First-principles data

Calculations on an m-ZrO₂ (100) slab in vacuum (P21/c, 6 cation layers) (each surface carrying 2 added HF per 28 Å²) with r2SCAN+rVV10 (remark: not checked against measurements) yield a surface energy (mean of both faces, relative to the crystal and free HF at 0 K) of -0.75 J/m2, an energy relative to the bulk monoclinic (P21/c) phase and free HF at 0 K of -215.2 meV per cation and an energy change from the bare film (per HF taken up, negative if favorable) of -2.332 eV.
Calculations on an Al₃Ni₂(011̄1) slab [P3̄m1] (outer planes as cut: Ni/Al/Ni/Al at depths of 0.0/0.5/1.1/1.4 Å, axes: 4.0 × 4.0 × 4.9 Å) with optB88-vdW//rev-vdW-DF2 (remark: not checked against measurements) yield a surface energy (at mid-range chemical potentials) of 2.57 J/m2.
With r2SCAN+rVV10//rev-vdW-DF2, we obtain for a (103) slab of Al₃Ti (titanium trialuminide) [I4/mmm] (outer planes as cut: Al/Al/Ti/Al at depths of 0.0/0.6/1.1/1.7 Å, axes: 3.8 × 3.8 × 8.6 Å) (remark: not checked against measurements) a surface energy (at mid-range chemical potentials) of 2.05 J/m2.
With LDA on r2SCAN+rVV10 geometries, we obtain for an m-HfO₂ (111) slab in vacuum (P21/c, 8 cation layers) (4 O removed per 49 Å² of each surface, with 2 F added in place of each) (remark: not checked against measurements) a surface energy (mean of both faces, relative to the crystal and free HF and H2O at 0 K) of -0.79 J/m2, an energy relative to the bulk monoclinic (P21/c) phase and free HF and H2O at 0 K of -149.2 meV per cation, an energy change from the bare film (per O replaced by 2 F, taking up HF and giving off H2O, negative if favorable) of -1.844 eV and a magnitude of the difference between its faces' vacuum levels of 0.00 eV.